Sb4Se3Te3 [No. 8], ultrathin sheet, 1 ML; PBE+D3(BJ) (remark: doubtful); reciprocal of the direction-averaged inverse hole effective mass: 0.218 m₀